{"formula": "Ni7SbAs2", "sg": "I4/mmm, tetragonal", "xc": "r²SCAN", "L*": 78, "color coordinate a*": -2, "yellowness (b*)": 15, "metric chroma C*ab": 15}
{"formula": "EuOs2P2", "sg": "I4/mmm", "xc": "r²SCAN", "L*": 68, "color coordinate a*": 1, "yellowness (b*)": 0.00, "metric chroma C*ab": 1}